Calculated properties

r2SCAN run on TlSbO3 (R-3, #148), Va_O⁰, cell size N_atoms = 30 finished: computed widest gap near the Fermi level = 1.774 eV, computed gap between filled and empty levels = 1.774 eV
optB88-vdW run on WZrMn2O8 (Cmmm, #65), (100) surface plane, 9.7 Å thick layer (remark: not the ground state) finished: largest spin moment on one atom = 4.289 μB
PBEsol run on Pd6Sc3Lu2Y (Immm, #71) finished: density = 8.971 g/cm³, mean distance to the nearest neighbour = 2.865 Å, lattice constant a = 4.733 Å, lattice constant b = 6.676 Å, lattice constant c = 14.20 Å, mean distance from Y to its 8 nearest neighbours = 2.926 Å
r2SCAN run on RhLaGe (I41md, #109), (110) surface plane, 6.1 Å thick layer finished: work function = 2.4 eV